Computed values

Crystal	Symmetry	Theory	Result	experiment
Ga3Si5P2	Pmma	PBEsol, quasi-harmonic to first order	mean linear thermal expansivity at 300 K calculated with the PBEsol functional 3.5 ppm/°C; DFT-PBEsol average linear TEC in the range 300–1000 K 4.4 ppm/°C; mode-averaged Grüneisen parameter at 300 K calculated with the PBEsol functional 0.49; PBEsol thermal pressure coefficient at 300 K 0.85 MPa/K	-
NbB	Fm-3m	PBEsol, quasi-harmonic to first order	mean linear thermal expansivity at 300 K calculated with the PBEsol functional 4.6 ppm/°C; DFT-PBEsol average linear TEC in the range 300–1000 K 5.8 ppm/°C; mode-averaged Grüneisen parameter at 300 K calculated with the PBEsol functional 1.35	NbB (Cmcm): linear thermal expansion coefficient 12.9 10⁻⁶/K (300 to 1300 K)
Hf3Ta2Ga3H	P63/mcm	PBEsol, quasi-harmonic to first order	mean linear thermal expansivity at 300 K calculated with the PBEsol functional 9.2 ppm/°C; DFT-PBEsol average linear TEC in the range 300–1000 K 10.0 ppm/°C; mode-averaged Grüneisen parameter at 300 K calculated with the PBEsol functional 1.81; PBEsol thermal pressure coefficient at 300 K 4.33 MPa/K	-